DFT results

We ran PBEsol on MgZn4Te2Se3 [Cm] and found that its θD^el is 240.3 K.